Calculated properties

(101) surface of α-cristobalite SiO₂ with a single-silanol density of 4.9 nm⁻², C atom (in C10H24N3W; bonded to N and 3 C; one of 2 alike) of the adsorbed product of the step O-H* + W(NtBu)2(NMe2)2 → O-W(NtBu)2(NMe2)* + HNMe2, 0.61 nm⁻² coverage by r²SCAN ΔSCF on r²SCAN+rVV10 geometries (remark: its lab check passed, but had no case like this; the product may have lower forms) => core-level C 1s binding energy (from the vacuum level of the adsorbate-free surface, calibrated to one measured line) 291.16 eV